r²SCAN-D4/SMD//B3LYP-D4 predicts that the aqueous reaction SiF₃-NHSiH₃ + F⁻ (Si–N cleavage, SiN_x cluster model) (1 further explicit water, etchant at 1 mol/L, an alternative to the lowest path found, associative path) (remark: this method missed its lab check; with so few waters the separated reactants lie too high, so the etchant seems too reactive; ωB97M-V's Si-N barriers are far below those from measured etch rates) has a Gibbs free energy barrier at 25 °C (largest rise from the reactants or any preceding minimum) of 81.1 kJ/mol.

LC-ωPBE-D3(BJ)/SMD//B3LYP-D4 predicts that the Si–N bond-breaking reaction between NH₃ and Si(NH₂)₂(OH)-NHSiH₃ (silicon nitride in the cluster approximation) under aqueous conditions (3 additional explicit H₂O, etchant at 1 mol L⁻¹, alternative pathway (associative) rather than the lowest found) (remark: this method missed its lab check; ωB97M-V's Si-N barriers are far below those from measured etch rates) has a Gibbs free energy barrier at 25 °C (largest rise from the reactants or any preceding minimum) of 96.4 kJ/mol.

r²SCAN-D4/SMD//B3LYP-D4 gives the aqueous cleavage of the Si-O bond of Si(OH)3-OAl(OH)3⁻ (a cluster model of a silicate of Al) by HF2⁻ (with 3 extra explicit water molecules and 1 M etchant, via an associative route) (remark: this method missed its lab check; continuum solvation is poor at so high a charge; the metal has fewer neighbors than in many solids, so may react far more easily than its film; the metal may hold too few waters; forms with a further bridge, which can be much lower, were left out) a Gibbs free energy barrier at 25 °C (largest rise from the reactants or any preceding minimum) of 58.7 kJ/mol and a log10 k (Eyring, per bond, k in s⁻¹, 25 °C, 1 M etchant) of 2.5.

LC-ωPBE-D3(BJ)/SMD//B3LYP-D4 gives HF-induced splitting of InCl₂(H₂O)-PH₂ (InP model cluster) at its In–P bond under aqueous conditions (with 3 more explicit water molecules and 1 mol dm⁻³ etchant, entering group attaches to the metal first, not the most favourable route found) (remark: this method missed its lab check; rough, as a constrained structure stands in for a saddle; the metal has fewer neighbors than in many solids, so may react far more easily than its film; the metal may hold too few waters; ωB97M-V's barriers on metals are below measured ones) a Gibbs free energy barrier at 25 °C (largest rise from the reactants or any preceding minimum) of 48.9 kJ/mol.

PBE0-D3(BJ)/SMD//B3LYP-D4 gives the Si–N bond-breaking reaction between H₃PO₄ and Si(NHSiH₃)₃-NH₂ (silicon nitride in the cluster approximation) under aqueous conditions (with 3 extra explicit water molecules and 1 M etchant, via an associative route) (remark: this method missed its lab check; ωB97M-V's Si-N barriers are far below those from measured etch rates) a Gibbs free energy barrier at 25 °C (largest rise from the reactants or any preceding minimum) of 30.6 kJ/mol and a log10 k (Eyring, per bond, k in s⁻¹, 25 °C, 1 M etchant) of 7.4.

ωB97M-V/C-PCM//B3LYP-D4 predicts that Si-O bond breaking by H₂O₂(aq), without O-O scission, in SiO₂ modeled as a Si(OSiH₃)(OH)₂-OSiH₃ cluster (with 3 extra explicit water molecules and 1 M etchant, via an associative route) (remark: this method missed its lab check) has a Gibbs free energy barrier at 25 °C (largest rise from the reactants or any preceding minimum) of 84.8 kJ/mol and a log10 k (Eyring, per bond, k in s⁻¹, 25 °C, 1 M etchant) of -2.1.

ωB97M-V/C-PCM//B3LYP-D4 gives the aqueous cleavage of the P-O bond of PO(OH)2-OPO(OH)2 (a cluster model of phosphosilicate glass) by HF2⁻ (3 further explicit waters, etchant at 1 mol/L, an alternative to the lowest path found, associative path) (remark: this method missed its lab check) a Gibbs free energy barrier at 25 °C (largest rise from the reactants or any preceding minimum) of 96.2 kJ/mol.

r²SCAN-D4/SMD//B3LYP-D4 predicts that the aqueous cleavage of the Si-O bond of SiH(SiH3)2-OH (a cluster model of silicon) by F⁻ (with 3 extra explicit water molecules and 1 M etchant, via an associative route) (remark: this method missed its lab check) has a Gibbs free energy barrier at 25 °C (largest rise from the reactants or any preceding minimum) of 75.9 kJ/mol and a log10 k (Eyring, per bond, k in s⁻¹, 25 °C, 1 M etchant) of -0.5.

ωB97M-V/C-PCM//B3LYP-D4 predicts that the aqueous oxidation of the Si-Si bond of SiH3-SiH3 (a cluster model of silicon) by H2SO5 (microsolvated by 3 additional waters, 1 M etchant with its components preassociated, oxidation in a single step) (remark: this method missed its lab check) has a Gibbs free energy barrier at 25 °C (largest rise from the reactants or any preceding minimum) of 141.0 kJ/mol and a log10 of the Eyring rate constant per bond (s⁻¹) at 25 °C and 1 M preassociated etchant of -11.9.

ωB97M-V/C-PCM//B3LYP-D4 gives F⁻ attack on B(OH)F–OSi(OH)₃ with B–O bond rupture in water (molecular model of borosilicate glass) (3 additional explicit H₂O, etchant at 1 mol L⁻¹, alternative pathway (associative) rather than the lowest found) (remark: this method missed its lab check) a Gibbs free energy barrier at 25 °C (largest rise from the reactants or any preceding minimum) of 106.2 kJ/mol.

LC-ωPBE-D3(BJ)/SMD//B3LYP-D4 predicts that the aqueous cleavage of the Si-Sn bond of SiH3-SnH3 (a cluster model of SiGeSn) by HF (3 further explicit waters, etchant at 1 mol/L, associative path) (remark: this method missed its lab check; rough, as its top isn't a saddle) has a Gibbs free energy barrier at 25 °C (largest rise from the reactants or any preceding minimum) of 101.7 kJ/mol and a log10 k (Eyring, per bond, k in s⁻¹, 25 °C, 1 M etchant) of -5.0.

DLPNO-CCSD(T)/CBS//B3LYP-D4 plus ωB97M-V/SMD solvation predicts that the splitting of GeH₃-OH at its Ge-O bond by HF₂⁻ dissolved in water (with 3 extra explicit water molecules and 1 M etchant, via an associative route) (remark: this method missed its lab check; rough, as its top isn't a saddle) has a Gibbs free energy barrier at 25 °C (largest rise from the reactants or any preceding minimum) of 57.8 kJ/mol and a log10 k (Eyring, per bond, k in s⁻¹, 25 °C, 1 M etchant) of 2.7.

ωB97M-V/SMD//B3LYP-D4 predicts that the wet-etch step in which aqueous HF₂⁻ and NH₄⁺ together break the Si-Ge bond of the SiGe model SiH₂(GeH₃)-GeH₃ (explicit solvation by 3 extra waters, 1 molar etchant in preassociated form, associative channel) (remark: this method missed its lab check; rough, as its top isn't a saddle; ωB97M-V's barriers for Ge and SiGe are far above those from measured etch rates) has a Gibbs free energy barrier at 25 °C (largest rise from the reactants or any preceding minimum) of 85.8 kJ/mol and a log10 of the Eyring rate constant per bond (s⁻¹) at 25 °C and 1 M preassociated etchant of -2.2.

ωB97M-V/SMD//B3LYP-D4 gives the aqueous cleavage of the Si-O bond of Si(OH)3-OH by HF with H3PO4 (explicit solvation by 3 extra waters, 1 molar etchant in preassociated form, associative channel) (remark: this method missed its lab check) a Gibbs free energy barrier at 25 °C (largest rise from the reactants or any preceding minimum) of 57.2 kJ/mol and a log10 of the Eyring rate constant per bond (s⁻¹) at 25 °C and 1 M preassociated etchant of 2.8.

ωB97M-V/C-PCM//B3LYP-D4 predicts that water-induced Si–N bond scission in aqueous Si(CH₃)₂(NH₂)-NHSiH₃ (a molecular model of SiCN) (direct mechanism in pure water, no adduct, 3 extra explicit H2O) (remark: this method missed its lab check; a lower path may exist; ωB97M-V's Si-N barriers are far below those from measured etch rates) has a Gibbs free energy barrier at 25 °C (largest rise from the reactants or any preceding minimum) of 131.8 kJ/mol and a log10 of the per-bond transition state theory rate in s⁻¹ at 25 °C in pure H2O of -10.3.

ωB97M-V/SMD//B3LYP-D4 predicts that the aqueous oxidation of the Si-Si bond of SiH3-SiH3 (a cluster model of silicon) by peracetic acid (3 further explicit waters, etchant at 1 mol/L, one-step oxidation) (remark: this method missed its lab check) has a Gibbs free energy barrier at 25 °C (largest rise from the reactants or any preceding minimum) of 117.0 kJ/mol, a log10 k (Eyring, per bond, k in s⁻¹, 25 °C, 1 M etchant) of -7.7 and a per-bond log_10(k_TST/L mol⁻¹ s⁻¹) at 25 °C in the dilute limit of -7.7.

DLPNO-CCSD(T)/CBS//B3LYP-D4 plus ωB97M-V/SMD solvation predicts that aqueous-phase Si–H scission by OH⁻ in the SiH(SiH₃)₂-H cluster model of Si (with 4 extra explicit water molecules and 1 M etchant, via an associative route) (remark: this method missed its lab check) has a Gibbs free energy barrier at 25 °C (largest rise from the reactants or any preceding minimum) of 80.6 kJ/mol and a log10 k (Eyring, per bond, k in s⁻¹, 25 °C, 1 M etchant) of -1.3.

ωB97M-V/SMD//B3LYP-D4 predicts that the aqueous cleavage of the Si-O bond of SiF3-OSi(OH)3 (a cluster model of SiO2) by HF2⁻ with NH4⁺ (3 further explicit waters, etchant at 1 mol/L, its parts already together, associative path) (remark: this method missed its lab check) has a Gibbs free energy barrier at 25 °C (largest rise from the reactants or any preceding minimum) of 16.8 kJ/mol and a log10 of the Eyring rate constant per bond (s⁻¹) at 25 °C and 1 M preassociated etchant of 9.9.

ωB97M-V/SMD//B3LYP-D4 gives Si-O cleavage in Si(OH)₃-OPO(OH)₂ (cluster model of PSG, etchant: HF, solvent: water) (3 additional explicit H₂O, etchant at 1 mol L⁻¹, alternative pathway (associative) rather than the lowest found) (remark: this method missed its lab check) a Gibbs free energy barrier at 25 °C (largest rise from the reactants or any preceding minimum) of 40.1 kJ/mol.

ωB97M-V/C-PCM//B3LYP-D4 predicts that the aqueous cleavage of the Si-O bond of Si(CH3)3-OSiH3 (a cluster model of a low-k organosilicate) by F⁻ with NH4⁺ (3 further explicit waters, etchant at 1 mol/L, its parts already together, an alternative to the lowest path found, direct path with no adduct) (remark: this method missed its lab check) has a Gibbs free energy barrier at 25 °C (largest rise from the reactants or any preceding minimum) of 91.3 kJ/mol.

LC-ωPBE-D3(BJ)/SMD//B3LYP-D4 gives Si-O bond breaking by H₂O₂(aq), without O-O scission, in SiO₂ modeled as a Si(OSiH₃)₂(OH)-OSiH₃ cluster (with 3 extra explicit water molecules and 1 M etchant, via an associative route) (remark: this method missed its lab check) a Gibbs free energy barrier at 25 °C (largest rise from the reactants or any preceding minimum) of 92.3 kJ/mol and a log10 k (Eyring, per bond, k in s⁻¹, 25 °C, 1 M etchant) of -3.4.

PBE0-D3(BJ)/SMD//B3LYP-D4 predicts that Si–O bond cleavage in Si(OH)₃-OAl(OH)₂(H₂O) (aluminum silicate cluster model) by HF in aqueous solution (3 additional explicit H₂O, etchant at 1 mol L⁻¹, alternative pathway (associative) rather than the lowest found) (remark: this method missed its lab check; the metal has fewer neighbors than in many solids, so may react far more easily than its film; the metal may hold too few waters; forms with a further bridge, which can be much lower, were left out) has a Gibbs free energy barrier at 25 °C (largest rise from the reactants or any preceding minimum) of 73.0 kJ/mol.

PBE0-D3(BJ)/SMD//B3LYP-D4 predicts that the aqueous cleavage of the Si-N bond of Si(NH2)3-N(SiH3)2 (a cluster model of silicon nitride) by water (helped by ethylenediamine) (3 further explicit waters, etchant at 1 mol/L, associative path) (remark: this method missed its lab check; probably overstates the barrier, as another protonated group would leave first; ωB97M-V's Si-N barriers are far below those from measured etch rates) has a maximum Gibbs energy rise from the reactants or any on- or off-path minimum to a later transition state at 25 °C of 79.9 kJ/mol and a log10 k (Eyring, per bond, k in s⁻¹, 25 °C, 1 M etchant) of -1.2.

LC-ωPBE-D3(BJ)/SMD//B3LYP-D4 predicts that the aqueous reaction Si(OH)₃-NHSiH₃ + F⁻ (Si–N cleavage, SiN_x cluster model) (no further explicit waters, etchant at 1 mol/L, associative path) (remark: this method missed its lab check; with so few waters the separated reactants lie too high, so the etchant seems too reactive; ωB97M-V's Si-N barriers are far below those from measured etch rates) has a Gibbs free energy barrier at 25 °C (largest rise from the reactants or any preceding minimum) of 86.0 kJ/mol and a log10 k (Eyring, per bond, k in s⁻¹, 25 °C, 1 M etchant) of -2.3.

PBE0-D3(BJ)/SMD//B3LYP-D4 predicts that the aqueous cleavage of the Si-O bond of Si(OSiH3)2(CH3)-OSiH3 (a cluster model of a low-k organosilicate) by water (helped by ethylenediamine) (3 further explicit waters, etchant at 1 mol/L, an alternative to the lowest path found, associative path) (remark: this method missed its lab check) has a Gibbs free energy barrier at 25 °C (largest rise from the reactants or any preceding minimum) of 71.7 kJ/mol.

ωB97M-V/SMD//B3LYP-D4 predicts that the aqueous oxidation of the Si-H bond of SiH2(GeH3)-H (a cluster model of SiGe) by H2O2 (3 further explicit waters, etchant at 1 mol/L, multistep oxidation) (remark: this method missed its lab check) has a Gibbs free energy barrier at 25 °C (largest rise from the reactants or any preceding minimum) of 140.3 kJ/mol, a log10 k (Eyring, per bond, k in s⁻¹, 25 °C, 1 M etchant) of -11.8 and a per-bond log_10(k_TST/L mol⁻¹ s⁻¹) at 25 °C in the dilute limit of -11.8.

PBE0-D3(BJ)/SMD//B3LYP-D4 predicts that the aqueous cleavage of the Sb-O bond of Sb(OH)2-OSb(OH)2 (a cluster model of the native oxide of a III-V compound of Sb) by OH⁻ (3 additional explicit H₂O, etchant at 1 mol L⁻¹, alternative pathway (associative) rather than the lowest found) (remark: this method missed its lab check) has a Gibbs free energy barrier at 25 °C (largest rise from the reactants or any preceding minimum) of 25.9 kJ/mol.

LC-ωPBE-D3(BJ)/SMD//B3LYP-D4 gives the aqueous cleavage of the Ti-O bond of Ti(OH)3-OTi(OH)3 (a cluster model of TiO2) by H2PO4⁻ (3 further explicit waters, etchant at 1 mol/L, a path on which the metal first binds the new group) (remark: this method missed its lab check; the metal has fewer neighbors than in many solids, so may react far more easily than its film; the metal may hold too few waters; ωB97M-V's barriers on metals are below measured ones; forms with a further bridge, which can be much lower, were left out) a Gibbs free energy barrier at 25 °C (largest rise from the reactants or any preceding minimum) of 56.2 kJ/mol and a log10 k (Eyring, per bond, k in s⁻¹, 25 °C, 1 M etchant) of 2.9.

ωB97M-V/SMD//B3LYP-D4 gives the aqueous cleavage of the Ge-Ge bond of GeH(OH)2-GeH3 (a cluster model of germanium) by HF (3 further explicit waters, etchant at 1 mol/L, an alternative to the lowest path found, direct path with no adduct) (remark: this method missed its lab check; ωB97M-V's barriers for Ge and SiGe are far above those from measured etch rates) a Gibbs free energy barrier at 25 °C (largest rise from the reactants or any preceding minimum) of 142.8 kJ/mol.

PBE0-D3(BJ)/SMD//B3LYP-D4 gives H₃O⁺-assisted hydrolysis of Sn(OH)₃–OSn(OH)₃ (a cluster mimicking SnO₂) at the Sn–O bond in water (1 further explicit water, etchant at 1 mol/L, hydrolysis) (remark: this method missed its lab check; the metal has fewer neighbors than in many solids, so may react far more easily than its film; the metal may hold too few waters; with so few waters the separated reactants lie too high, so the etchant seems too reactive; ωB97M-V's barriers on metals are below measured ones; forms with a further bridge, which can be much lower, were left out) a Gibbs free energy barrier at 25 °C (largest rise from the reactants or any preceding minimum) of 32.2 kJ/mol and a log10 k (Eyring, per bond, k in s⁻¹, 25 °C, 1 M etchant) of 7.1.

ωB97M-V/SMD//B3LYP-D4 predicts that the aqueous cleavage of the Si-O bond of Si(CH=CH2)(OH)2-OSiH3 (a cluster model of a low-k film or a silane's monolayer) by H3PO4 (with 3 extra explicit water molecules and 1 M etchant, via an associative route) (remark: this method missed its lab check) has a Gibbs free energy barrier at 25 °C (largest rise from the reactants or any preceding minimum) of 85.0 kJ/mol, a log10 k (Eyring, per bond, k in s⁻¹, 25 °C, 1 M etchant) of -2.1 and a per-bond log_10(k_TST/L mol⁻¹ s⁻¹) at 25 °C in the dilute limit of -2.1.

r²SCAN-D4/SMD//B3LYP-D4 gives H₃O⁺-assisted hydrolysis of TaO(OH)₂–OTaO(OH)₂ (a cluster mimicking Ta₂O₅) at the Ta–O bond in water (with 3 extra water molecules treated explicitly, 1 mol L⁻¹ etchant, via hydrolysis) (remark: this method missed its lab check; the metal has fewer neighbors than in many solids, so may react far more easily than its film; the metal may hold too few waters; ωB97M-V's barriers on metals are below measured ones; forms with a further bridge, which can be much lower, were left out) a Gibbs free energy barrier at 25 °C (largest rise from the reactants or any preceding minimum) of 75.4 kJ/mol and a log10 k (Eyring, per bond, k in s⁻¹, 25 °C, 1 M etchant) of -0.4.